Crystal	Space group	Case	Method	Remark	Formation energy [eV/atom]	lab value
tetragonal FeTe	-	-	rVV10	-	0.01	-
PdNi3Si4	Pm	-	PET-OMat-S (machine-learned potential)	-	-0.47	-
In4P3Sb	Amm2	-	SevenNet-0 (machine-learned potential)	-	-0.15	-
LuPb2TaO6	R3	-	DFT-PBE	-	-2.30	-
ScWC2	P6_3/mmc	-	DFT-PBEsol	-	-0.45	-
InFeMo2O8	P1	-	PBE+U	-	-1.95	-
WTiSSe3	P3m1	-	PBE+D3(BJ)	-	-0.84	-
TiRuO3	R3c	-	DFT (r2SCAN)	-	-2.27	-
CrTiCN	Pmmm	-	DFT-PBE	doubtful: it includes the strain energy of another functional's geometry	-0.71	-
BeSrF4	Pmmn	-	SevenNet-l3i5 (machine-learned potential)	doubtful: it includes the strain energy of another functional's geometry	-3.63	-
BaReO3	P6_3mc	-	MACE-MPA-0 (machine-learned potential)	doubtful: it relaxed to a cell whose proportions differ from the given one's by over 8%	-2.10	-
Pb7S4Se3	R-3m	ordered R-3m structure with 29% unlike-atom pairs	SCAN	doubtful: it includes the strain energy of another functional's geometry	-0.61	-
Mn2CoMoO6	R3	-	PBE+U	-	-1.87	-
PbZnSSe	P3m1	-	DFT-PBE	-	-0.51	-
La2Pd3IrSi4	P4mm	-	DFT (r2SCAN)	doubtful: it includes the strain energy of another functional's geometry	-1.00	-
AgBF4	Cmcm	-	SevenNet-0+D3(BJ) (machine-learned potential)	-	-2.25	-
WMnB8	P2/m	-	WC	doubtful: it includes the strain energy of another functional's geometry	-0.26	-
K2PtCl4	P4/mmm	-	r2SCAN+rVV10	-	-1.61	formation enthalpy -254.7 kcal/mol, or -1.578 eV/atom (298 K)
NbW2HfSe8	Pmm2	-	rev-vdW-DF2	-	-0.73	-
BiSe	P2_1/c	-	PBE+D4	doubtful: it includes the strain energy of another functional's geometry	-0.19	BiSe (P-3m1): formation enthalpy -44 kJ/mol (298.15 K, solution calorimetry)
berndtite (SnS2)	P-3m1	-	PBE+D3	-	-0.50	formation enthalpy -153.6 kJ/mol (hexagonal, 298.15 K)
HgCTe2	R3m	-	DFT (LDA)	doubtful: it includes the strain energy of another functional's geometry	0.89	-
AuBi3	P4/mmm	-	DFT-PBEsol	-	0.16	-
MgZnTi2O6	Cm	-	DFT-PBEsol	-	-2.70	-